Calculations on Fr₃IrLiO₄ in C2/c, No. 15 with r²SCAN yield a formation energy per atom of -1.40 eV per atom.

With r2SCAN+rVV10, we obtain for Bi₄Pd₄Sr₃ in Immm, No. 71 a formation energy per atom of -0.70 eV per atom.

With r2SCAN+rVV10, we obtain for La₂PSn in Cmcm, No. 63 a formation energy per atom of -1.35 eV per atom.

With r²SCAN, we obtain for NiRhGa2 in P4/mmm a formation energy per atom of -0.52 eV per atom.

With r²SCAN, we obtain for LaNiRh₂Sc₂Sn₃ in Amm2, No. 38 a formation energy per atom of -0.77 eV per atom.

With r²SCAN, we obtain for RbCd3(CO3)4 in R32 a formation energy per atom of -1.46 eV per atom.

Calculations on F₆KTl₂W in P2₁/c, No. 14 with r2SCAN+U yield a formation energy per atom of -2.43 eV per atom.

With r²SCAN, we obtain for LaMg₆Sr₅ in Immm, No. 71 a formation energy per atom of -0.05 eV per atom.

With r²SCAN, we obtain for ordered CaIrIn₀.₅Al₁.₅ in Cm, No. 8 a formation energy per atom of -0.70 eV per atom.

With r2SCAN+rVV10, we obtain for Cs2CdZnP2 in Ibam a formation energy per atom of -0.50 eV per atom.

With r²SCAN, we obtain for PdTi₄Zn in P4/mmm, No. 123 a formation energy per atom of -0.32 eV per atom.

With r2SCAN+rVV10, we obtain for Cs₃Po₃Sc in C2/m, No. 12 a formation energy per atom of -1.19 eV per atom.

Calculations on ordered Hf₀.₅Zr₁.₅Ni in Fmm2, No. 42 with r²SCAN yield a formation energy per atom of -0.31 eV per atom.

With r²SCAN, we obtain for V5W2Al in I4/mmm a formation energy per atom of -0.14 eV per atom.

Calculations on CaScNi4 in F-43m with r²SCAN yield a formation energy per atom of -0.26 eV per atom.

Calculations on Cl₂Cr₂O in Fddd, No. 70 with r2SCAN+U yield a formation energy per atom of -1.55 eV per atom.

Calculations on NbO₁₂P₃Zr in R3c, No. 161 with r²SCAN yield a formation energy per atom of -2.80 eV per atom.

With r²SCAN, we obtain for P₄SbY₆ in Cmcm, No. 63 a formation energy per atom of -1.65 eV per atom.

Calculations on MgCu8Zn2 in Immm with r²SCAN yield a formation energy per atom of 0.01 eV per atom.

With r²SCAN, we obtain for C₇Sc₅W₂ in Cmmm, No. 65 a formation energy per atom of -0.58 eV per atom.

With r2SCAN+rVV10, we obtain for Bi₂Sn₂Y₅ in Cmce, No. 64 a formation energy per atom of -1.00 eV per atom.

With r²SCAN, we obtain for Ni₁₈Sc₆Si₁₁ in Immm, No. 71 a formation energy per atom of -0.77 eV per atom.

With r2SCAN+rVV10, we obtain for Sb₂SrTe₄ in Cmcm, No. 63 a formation energy per atom of -0.59 eV per atom.

With r²SCAN, we obtain for GaIrMn in P6̄2m, No. 189 a formation energy per atom of -0.51 eV per atom.

With r2SCAN+U+rVV10, we obtain for Cs2NaMnI6 in P-3m1 a formation energy per atom of -1.24 eV per atom.

Calculations on CaAu2Zn in Pnma with r²SCAN yield a formation energy per atom of -0.64 eV per atom.

Calculations on Ca₃P₆Si₄ in P2₁/m, No. 11 with r²SCAN yield a formation energy per atom of -0.72 eV per atom.

With r²SCAN, we obtain for GeZn₂Zr in I4/mmm, No. 139 a formation energy per atom of -0.35 eV per atom.

Calculations on Sc6Ru5Pd in Immm with r²SCAN yield a formation energy per atom of -0.67 eV per atom.

With r²SCAN, we obtain for GePtSi₂Sr in I4mm, No. 107 a formation energy per atom of -0.68 eV per atom.

Calculations on Au5In2 in C2/m with r²SCAN yield a formation energy per atom of -0.13 eV per atom.

Calculations on Br₃Fr₂Rb in P3̄m1, No. 164 with r2SCAN+rVV10 yield a formation energy per atom of -1.95 eV per atom.